DFT results

Task: estimate the r2SCAN+rVV10 result for MgZnGa2Al2Te2Se6 [Cmm2, No. 35].
Answer: bulk modulus K 43 GPa